Computed values

At the r2SCAN+D3 level, tetragonal vanadyl molybdate (VMoO5) [P4/n, #85] (remark: D3 may have made this false; in its own antiferromagnetic order) shows a magnetic moment per atom of 0.00 μB per atom.
According to PBEsol, C40 VSi2 [P6422] has a magnetic moment per atom of 0.00 μB per atom.
At the r2SCAN+rVV10 level, monoclinic GdNO5H2 [P2_1, #4] (remark: in its own antiferromagnetic order) shows a magnetic moment per atom of 0.00 μB per atom.
According to r2SCAN0, Ir3Ge7-type molybdenum antimonide has a magnetic moment per atom of 0.20 μB per atom.
At the revPBE+D3 level, rhombohedral manganese phosphorus triselenide (MnPSe3) [R-3, #148] (remark: D3 may have made this false; in its own antiferromagnetic order) shows a magnetic moment per atom of 0.00 μB per atom.
At the vdW-DF3-opt2 level, rhombohedral OsCa3LiO6 [R-3c, #167] (remark: in its own antiferromagnetic order) shows a magnetic moment per atom of 0.00 μB per atom.
At the HSEsol level, hauerite (MnS2) [Pa-3] (remark: in its own antiferromagnetic order) shows a magnetic moment per atom of 0.00 μB per atom.
At the LDA level, dhcp lanthanum [P6_3/mmc, #194] shows a magnetic moment per atom of 0.00 μB per atom.
According to r²SCAN, filled skutterudite Fe4LaSb12 (remark: in its own antiferromagnetic order) has a magnetic moment per atom of 0.00 μB per atom.
According to revPBE, brownmillerite dicalcium ferrite (remark: in its own antiferromagnetic order) has a magnetic moment per atom of 0.00 μB per atom.
At the LDA level, hexagonal niobium disilicide shows a magnetic moment per atom of 0.00 μB per atom.
At the rVV10 level, tetragonal potassium superoxide shows a magnetic moment per atom of 0.33 μB per atom.